Ca₃Cu₃AsPSb (P-62c) by GGA-PBEsol → ΔHf -0.73 eV per atom
Y₃PtAl₃Ge₂ (P-62m) by HSE (remark: doubtful: it includes the strain energy of another functional's geometry) → ΔHf -1.03 eV per atom
TaMo₄Se₁₀ (P1), two-dimensional crystal, 1 ML by MS1 (remark: doubtful: it includes the strain energy of another functional's geometry) → ΔHf -0.66 eV per atom
Pt₆Ga₈Ge (R-3) by HSE (remark: doubtful: it includes the strain energy of another functional's geometry) → ΔHf -0.70 eV per atom
Pt₂AgAuGa₄ (Pm) by optB86b-vdW (remark: doubtful: it includes the strain energy of another functional's geometry) → ΔHf -0.39 eV per atom
MgSc₂Hf (R-3m) by r²SCAN → ΔHf 0.01 eV per atom
Nb₅MoC₆ (P-62m) by r²SCAN → ΔHf -0.24 eV per atom
tetragonal magnesium fluoride by PET-MAD-S 1.6 (machine-learned potential) → ΔHf -3.86 eV per atom [experiment: formation enthalpy = -1127.7 kJ/mol (298 K)]
Sc₃Ir₂Cu (Cmmm) by r²SCAN+SOC (remark: doubtful: it includes the strain energy of another functional's geometry) → ΔHf -0.86 eV per atom
Al₃SbAs₂ (Cmcm) by HSE (remark: doubtful: it includes the strain energy of another functional's geometry) → ΔHf -0.21 eV per atom
Ti₂TaNbN₄ (I4/mmm) by r²SCAN → ΔHf -1.52 eV per atom
LaYBi (P4/nmm) by HSE (remark: doubtful: it includes the strain energy of another functional's geometry) → ΔHf -0.89 eV per atom
D019 Ti3Sn (P63/mmc) by r²SCAN+SOC (remark: doubtful: it includes the strain energy of another functional's geometry) → ΔHf -0.33 eV per atom
Ti₄NbGa₃ (I4/mmm) by vdW-DF2 (remark: doubtful: it includes the strain energy of another functional's geometry) → ΔHf -0.22 eV per atom
palladium silicide (Pd₂Si) (P4/nmm) by TM (remark: doubtful: it includes the strain energy of another functional's geometry) → ΔHf -0.67 eV per atom [experiment: Pd2Si (P-62m): formation enthalpy = -240.2 kJ/mol]
Os2O2BrCl3 (C2) by rev-vdW-DF2 → ΔHf -0.77 eV per atom
Sn2SiGe (P63mc) by MACE-MPA-0 (machine-learned potential) → ΔHf 0.09 eV per atom
CsK₂CdF₅ (Immm) by GGA-PBEsol → ΔHf -2.56 eV per atom
V₂GaC (R-3m) by PET-MAD-S 1.6 (machine-learned potential) → ΔHf -0.57 eV per atom
Gd₃Ag₃SiGe₂ (P-6) by HSE (remark: doubtful: it includes the strain energy of another functional's geometry) → ΔHf -0.64 eV per atom
HfTaNb₂S₈ (C2/m), two-dimensional crystal, 1 ML by rVV10 → ΔHf -1.17 eV per atom
YRh₃P (I4mm) by r²SCAN+SOC (remark: doubtful: it includes the strain energy of another functional's geometry) → ΔHf -0.99 eV per atom
Y₂PtTe (R-3m) by r²SCAN+SOC (remark: doubtful: it includes the strain energy of another functional's geometry) → ΔHf -1.43 eV per atom
Ag₂SnFCl₅ (I4mm) by LDA (remark: doubtful: it includes the strain energy of another functional's geometry) → ΔHf -0.92 eV per atom